DFT results

According to r2SCAN meta-GGA, MgGa2 in P6_3/mmc, hexagonal has an energy of formation of -0.15 eV per atom. In the lab, MgGa2 (phase not stated) shows a formation enthalpy of -34.2 kJ/mol (referred to solid Mg and solid Ga).

According to r2SCAN meta-GGA, Ni4Ag2Si7 in C2/m, monoclinic has a mean Bader charge (Ni) of -0.85 e, a mean Bader charge (Ag) of -0.05 e and a mean Bader charge (Si) of 0.50 e.

At the r2SCAN+rVV10 level, elpasolite Cs2NaBiBr6 shows an energy above hull of 8 meV/atom, a cohesive energy of 2.97 eV/atom, a density of 4.46 g/cm³ and a formation energy with spin-orbit coupling of -1.521 eV/atom.

According to r2SCAN meta-GGA, Ca2PtCu4Ge3 in P-4m2, tetragonal has a states at the Fermi level per eV per atom of its element (Ca 3d) of 0.26, a states at the Fermi level per eV per atom of its element (Pt 5d) of 0.36, a states at the Fermi level per eV per atom of its element (Cu 3d) of 0.14, a states at the Fermi level per eV per atom of its element (Ge 4s) of 0.034 and a states at the Fermi level per eV per atom of its element (Ge 4p) of 0.56.

According to r2SCAN+rVV10, PrO(NO3) in Aem2 has a hole mass (along b) of 1.5 m_e and a hole mass (along c) of 8.8 m_e.

According to r2SCAN meta-GGA, La6MgCo2 in Immm has a resistivity times mean free path along worst axis of 33.1 ×10⁻¹⁶ Ω m².

At the r2SCAN meta-GGA level, NbCo4Ru in F-43m, cubic shows a bulk modulus of 230 GPa.

At the r2SCAN meta-GGA level, MoFeP2 in P63/mmc shows a mean Bader basin volume (Mo) of 13.4 Å³, a mean Bader basin volume (Fe) of 9.7 Å³ and a mean Bader basin volume (P) of 15.3 Å³.

At the r2SCAN+rVV10 level, Ba2GaBi3 in Pmm2, orthorhombic shows an electrons per atom (filled shells, Ba 5p) of 6.0, a band centre from the Fermi level (filled shells, Ba 5p) of -14.16 eV, an electrons per atom (filled shells, Ga 4s) of 1.5, a band centre from the Fermi level (filled shells, Ga 4s) of -5.71 eV, an electrons per atom (filled shells, Ga 4p) of 2.3 and an electrons per atom (filled shells, Bi 6s) of 1.8.

According to r2SCAN meta-GGA, Y2MnPd9 in P4/mmm has a bulk modulus of 143 GPa.

At the HSE06 hybrid DFT level, KLiVF6 in C2, monoclinic shows a sizes of the largest moments within atomic spheres (V) of 0.79 μB.

At the r2SCAN meta-GGA level, Fr2HgF4 in I4/mmm, tetragonal shows a mean Bader charge (Fr) of 0.93 e, a mean Bader charge (Hg) of 1.27 e and a mean Bader charge (F) of -0.78 e.

According to r2SCAN meta-GGA, Ca3Ga8 in Immm, orthorhombic has a mean Bader basin volume (Ca) of 14.9 Å³ and a mean Bader basin volume (Ga) of 23.7 Å³.

At the r2SCAN+rVV10 shifted to the HSE06 gap level, C3H7O5P in P2_1/c, monoclinic shows an onset of direct absorption at 1 per μm of 7.65 eV, a calculated onset above band gap of 0.74 eV, an onset of direct absorption at 10 per μm of 8.35 eV, a direct absorption at 589 nm of 0.00 per μm and an efficiency of an ideal solar cell 0.5 μm thick by direct absorption of 0.0 %.

According to r2SCAN meta-GGA, CaCu2GeS4 in I-42m, tetragonal has a calculated least direct gap slope with log volume of -5.65 eV and a hydrostatic bulk modulus of 57.2 GPa.

At the r2SCAN meta-GGA level, Ti2Co3Si in P6_3/mmc, hexagonal shows an electrons per atom (filled shells, Ti 3d) of 2.9, a band centre from the Fermi level (filled shells, Ti 3d) of -2.17 eV, an electrons per atom (filled shells, Co 3d) of 7.9, a band centre from the Fermi level (filled shells, Co 3d) of -2.07 eV, an electrons per atom (filled shells, Si 3p) of 3.2 and a band centre from the Fermi level (filled shells, Si 3p) of -4.27 eV.

According to r2SCAN meta-GGA, Ti4Ni2As3 in Amm2, orthorhombic has a unscreened plasma energy of free electrons of 1.85 eV, a least unscreened plasma energy over polarisations of 1.48 eV, a lowest plasmon of 20.18 eV, a sunlight absorbed by an opaque piece of 46 %, a daylight through a 10 nm film of 26 % and a width of hyperbolic range of 0.00 eV.

According to r2SCAN meta-GGA, ordered Zr0.5Ti1.5Pd in P4mm, tetragonal has an absorption of a small sphere in water (400 to 700 nm) of 15 μm²/μm³ and an absorption of a small sphere in water (700 to 1350 nm) of 3.7 μm²/μm³.

According to r2SCAN meta-GGA, Ti4Co4Si7 in I4/mmm has an electrons per atom (filled shells, Ti 3d) of 3.0, a band centre from the Fermi level (filled shells, Ti 3d) of -2.13 eV, an electrons per atom (filled shells, Co 3d) of 8.1, a band centre from the Fermi level (filled shells, Co 3d) of -2.42 eV, an electrons per atom (filled shells, Si 3p) of 2.9 and a band centre from the Fermi level (filled shells, Si 3p) of -4.36 eV.

According to r2SCAN+rVV10, RbOs2O8 in P-1, triclinic has a magnetisation of 0.065 T and a spin polarisation at Fermi level of 100 %.

At the r2SCAN meta-GGA level, Ti4C3S in P63/mmc shows a calculated band gap of 0.00 eV.

According to r2SCAN meta-GGA, MnNi12Si3 in P4/mmm, tetragonal has a net moment of 0.44 μB per atom.

According to r2SCAN meta-GGA, Eu5Pd2 in C2/c, monoclinic has an elastic constant (C44) of 18.1 GPa, an elastic constant (C55) of 18.5 GPa, an elastic constant (C66) of 8.7 GPa, an elastic constant (C15) of 0.2 GPa, an elastic constant (C25) of -1.3 GPa and an elastic constant (C35) of 0.0 GPa.

At the r2SCAN meta-GGA level, the 119Sn Mössbauer spectrum of CaPt2AlSn in P4/nmm, tetragonal shows an isomer shift against CaSnO3 or SnO2 (Sn) of 1.67 mm/s, a quadrupole splitting (Sn) of 0.60 mm/s, a field gradient Vzz (Sn) of -7.22 ×10²¹ V/m² and a field gradient's asymmetry (Sn) of 0.00.